MgMnSe₂ [P4/mmm] (superlattice period 1 + 1) was studied in AM05 (remark: not the ground state), where its volume equals 19.9 Å^3/atom.
Within HSE06, Ca₂Mg₄Se₃S₃ [P2/m] (superlattice period 1 + 1) is found to have a calculated VBM–CBM gap of 3.56 eV.